At the binary-encounter-Bethe (BEB) theory on G0W0 levels//ωB97X-D3(BJ) level, gaseous BI (name: boron monoiodide) (remark: not checked against measurements) shows an electron-impact TICS at 10 eV of 0.0715 Å², an electron-impact TICS at 12 eV of 0.723 Å², an electron-impact TICS at 15 eV of 2.13 Å², an electron-impact TICS at 20 eV of 4.10 Å², an electron-impact TICS at 30 eV of 6.30 Å² and an electron-impact TICS at 50 eV of 7.48 Å².
At the binary-encounter-Bethe (BEB) theory on Hartree-Fock orbitals with an ωB97M-V threshold level, gaseous PtCl2(cod) (name: dichloro(1,5-cyclooctadiene)platinum) (remark: not checked against measurements) shows an electron-impact TICS at 10 eV of 0.332 Å², an electron-impact TICS at 12 eV of 1.57 Å², an electron-impact TICS at 15 eV of 4.52 Å², an electron-impact TICS at 20 eV of 10.7 Å², an electron-impact TICS at 30 eV of 20.0 Å² and an electron-impact TICS at 50 eV of 28.1 Å².
At the binary-encounter-Bethe (BEB) theory on G0W0 levels//ωB97X-D3(BJ) level, gaseous GeMe3(dmp) (name: (3-dimethylaminopropyl)trimethylgermane) (remark: not checked against measurements) shows an electron-impact TICS at 10 eV of 0.270 Å², an electron-impact TICS at 12 eV of 1.37 Å², an electron-impact TICS at 15 eV of 4.51 Å², an electron-impact TICS at 20 eV of 11.7 Å², an electron-impact TICS at 30 eV of 21.9 Å² and an electron-impact TICS at 50 eV of 29.8 Å².
At the binary-encounter-Bethe (BEB) theory on G0W0 levels//ωB97X-D3(BJ) level, gaseous Ga(SiMe3)Cl2 (name: dichloro(trimethylsilyl)gallium) (remark: not checked against measurements) shows an electron-impact TICS at 10 eV of 0.0235 Å², an electron-impact TICS at 12 eV of 0.586 Å², an electron-impact TICS at 15 eV of 3.25 Å², an electron-impact TICS at 20 eV of 8.86 Å², an electron-impact TICS at 30 eV of 16.2 Å² and an electron-impact TICS at 50 eV of 21.7 Å².
At the binary-encounter-Bethe (BEB) theory on G0W0 levels//ωB97X-D3(BJ) level, gaseous AlPhCl (name: chloro(phenyl)aluminium) (remark: not checked against measurements) shows an electron-impact TICS at 10 eV of 0.482 Å², an electron-impact TICS at 12 eV of 1.57 Å², an electron-impact TICS at 15 eV of 4.28 Å², an electron-impact TICS at 20 eV of 9.04 Å², an electron-impact TICS at 30 eV of 15.5 Å² and an electron-impact TICS at 50 eV of 20.2 Å².
According to binary-encounter-Bethe (BEB) theory on G0W0 levels//ωB97X-D3(BJ), gaseous RhI(CO)2 (name: dicarbonyliodorhodium) (remark: not checked against measurements) has an electron-impact TICS at 10 eV of 0.476 Å², an electron-impact TICS at 12 eV of 1.89 Å², an electron-impact TICS at 15 eV of 4.20 Å², an electron-impact TICS at 20 eV of 7.56 Å², an electron-impact TICS at 30 eV of 12.6 Å² and an electron-impact TICS at 50 eV of 16.4 Å².
According to binary-encounter-Bethe (BEB) theory on G0W0 levels//ωB97X-D3(BJ), gaseous NiCl2(SMe2) (name: dichloro(dimethyl sulfide)nickel) (remark: not checked against measurements) has an electron-impact TICS at 10 eV of 0.0119 Å², an electron-impact TICS at 12 eV of 0.642 Å², an electron-impact TICS at 15 eV of 2.82 Å², an electron-impact TICS at 20 eV of 6.84 Å², an electron-impact TICS at 30 eV of 12.7 Å² and an electron-impact TICS at 50 eV of 17.8 Å².
At the binary-encounter-Bethe (BEB) theory on G0W0 levels//ωB97X-D3(BJ) level, gaseous RuCl3(NH2) (name: amidotrichlororuthenium) (remark: not checked against measurements) shows an electron-impact TICS at 10 eV of 0.0995 Å², an electron-impact TICS at 12 eV of 0.786 Å², an electron-impact TICS at 15 eV of 3.36 Å², an electron-impact TICS at 20 eV of 7.81 Å², an electron-impact TICS at 30 eV of 13.6 Å² and an electron-impact TICS at 50 eV of 18.1 Å².